DFT results

With DFT-PBE, we obtain for Fe6Sn4C (P63/mmc) a lattice constant a of 5.339 Å and a lattice constant c of 13.32 Å.